DFT results

compound; symmetry; system; method; remark; result
Mg4Au2Zn; R-3m, #166; indium at the zinc position, 1 out of 7; DFT-LDA; -; electronic DOS in a window of about ±0.4 eV centered on the Fermi energy 0.287 states/eV per atom
YTaCo4B4; P4/mmm; neutral Y-on-Co antisite, 40-atom cell; r2SCAN meta-GGA; -; electronic DOS in a window of about ±0.4 eV centered on the Fermi energy 0.525 states/eV per atom
Pt4SSe2Te5; P3m1, #156; neutral missing selenium atom (site 2 of 2), 36-atom host supercell; mBEEF; -; electronic DOS in a window of about ±0.4 eV centered on the Fermi energy 0.379 states/eV per atom
ZrTa3W8; P3m1, #156; -; DFT (PBEsol); -; "electronic DOS in a window of about ±0.4 eV centered on the Fermi energy 0.744 states/eV per atom; G_VRH 83.32 GPa; E_Hill 225.6 GPa; highest Gamma-point phonon wavenumber of the calculated cell 278.5 cm⁻¹; energy relative to the composition-weighted average of TaW2 and ZrW2 in their P63/mmc forms -1.893 meV atom⁻¹; ν_VRH 0.354"
CaPd7; Fm-3m, #225; neutral missing calcium atom, 32-atom host supercell; DFT (PBEsol); -; electronic DOS in a window of about ±0.4 eV centered on the Fermi energy 1.232 states/eV per atom
YNiIn; P31m, #157; scandium at the yttrium position, 1 out of 9; r2SCAN+SOC; -; electronic DOS in a window of about ±0.4 eV centered on the Fermi energy 0.679 states/eV per atom
TiIr2Co3Al2; P-4m2; neutral Al-on-Co antisite (8-fold site), 32-atom cell; r2SCAN+rVV10; -; "electronic DOS in a window of about ±0.4 eV centered on the Fermi energy 0.370 states/eV per atom; spin polarisation near the Fermi level 7.71 %; net magnetic moment of the simulation cell (spin only) 16 Bohr magnetons; max. atomic spin moment ms 2.118 Bohr magnetons"
YGaAl2; P4/mmm, #123; neutral yttrium self-interstitial, 32-atom host supercell; HSE06 hybrid DFT; -; electronic DOS in a window of about ±0.4 eV centered on the Fermi energy 0.347 states/eV per atom
Co3NiB4; Pm, #6; -; DFT (PBEsol); -; "electronic DOS in a window of about ±0.4 eV centered on the Fermi energy 0.400 states/eV per atom; G_VRH 143.8 GPa; E_Hill 374.8 GPa; highest Gamma-point phonon wavenumber of the calculated cell 764.4 cm⁻¹; energy relative to the composition-weighted average of CoB and NiB in their Pnma forms -1.725 meV atom⁻¹; ν_VRH 0.303"
TaNb6MoC4; P3m1, #156; neutral tantalum-on-molybdenum antisite, 48-atom host supercell; HSE12s; -; electronic DOS in a window of about ±0.4 eV centered on the Fermi energy 0.285 states/eV per atom
TaAl; P63/mmc, #194; neutral tantalum self-interstitial, 36-atom host supercell; SCAN+rVV10; -; electronic DOS in a window of about ±0.4 eV centered on the Fermi energy 0.470 states/eV per atom
YAsTe; P4/nmm, #129; neutral missing arsenic atom, 48-atom host supercell; HISS; -; electronic DOS in a window of about ±0.4 eV centered on the Fermi energy 0.270 states/eV per atom
NaCl-type ScSe; -; germanium at the scandium position, 1 out of 16; rMS-RPBEl; -; electronic DOS in a window of about ±0.4 eV centered on the Fermi energy 0.581 states/eV per atom
Pt2Sn3; P63/mmc, #194; -; MS-PBEl; -; electronic DOS in a window of about ±0.4 eV centered on the Fermi energy 0.322 states/eV per atom
Ba2LaRu6Sb6; Fmmm, #69; -; TM; -; electronic DOS in a window of about ±0.4 eV centered on the Fermi energy 0.491 states/eV per atom
NiAs-type AlP; P63/mmc, #194; oxygen at the phosphorus position, 1 out of 24; DFT (PBEsol); doubtful; electronic DOS in a window of about ±0.4 eV centered on the Fermi energy 0.160 states/eV per atom